First-principles data

Crystal	Symmetry	Method	Result
Ga2AlAs2P	I-4m2, #119	PBE	elastic constant C13 47.38 GPa; elastic constant C33 109.0 GPa; elastic constant C44 54.47 GPa; Poisson's ratio (Hill average) 0.236; Vickers hardness (empirical estimate) 6.558 GPa; longitudinal speed of sound in a polycrystal 5.447 km/s
Ba2TiRuO6	P4/mmm, #123	PBEsol	elastic constant C13 108.5 GPa; elastic constant C33 326.7 GPa; elastic constant C44 108.3 GPa; largest spin moment on one atom 0.172 μB; Poisson's ratio (Hill average) 0.263; longitudinal speed of sound in a polycrystal 6.814 km/s
TlAlPAs	R3m, #160	PBEsol+D3	elastic constant C13 36.07 GPa; elastic constant C33 119.0 GPa; elastic constant C44 26.04 GPa; Poisson's ratio (Hill average) 0.295; longitudinal speed of sound in a polycrystal 4.323 km/s; transverse speed of sound in a polycrystal 2.330 km/s
Ag3In	P-6m2	PBEsol	elastic constant C13 72.22 GPa; elastic constant C33 163.5 GPa; elastic constant C44 32.20 GPa; Poisson's ratio (Hill average) 0.368; longitudinal speed of sound in a polycrystal 3.664 km/s; transverse speed of sound in a polycrystal 1.673 km/s
Sc2InAlN4	P4/mmm	vdW-DF-cx	elastic constant C13 113.2 GPa; elastic constant C33 326.0 GPa; elastic constant C44 149.2 GPa; Poisson's ratio (Hill average) 0.210; longitudinal speed of sound in a polycrystal 8.372 km/s; transverse speed of sound in a polycrystal 5.071 km/s
ordered HgS0.5Se0.5	R-3m, #166	LDA	elastic constant C13 68.18 GPa; elastic constant C33 113.2 GPa; elastic constant C44 29.23 GPa; Poisson's ratio (Hill average) 0.359; longitudinal speed of sound in a polycrystal 3.418 km/s; transverse speed of sound in a polycrystal 1.603 km/s
ordered InSe0.75S0.25	P3m1, #156	PBE+D3(BJ)	elastic constant C13 12.55 GPa; elastic constant C33 36.98 GPa; elastic constant C44 8.78 GPa
Be3ZnS3Se	R3m, #160	PBEsol	elastic constant C13 43.40 GPa; elastic constant C33 188.4 GPa; elastic constant C44 44.15 GPa; Poisson's ratio (Hill average) 0.254; longitudinal speed of sound in a polycrystal 6.647 km/s; transverse speed of sound in a polycrystal 3.819 km/s